Simulation summary

We ran DFT (PBEsol) on rhombohedral lithium niobate (R3c, rhombohedral) (remark: doubtful: it includes the strain energy of another functional's geometry) and found that its energy difference ΔE with respect to the R-3c phase is -25.79 meV per atom.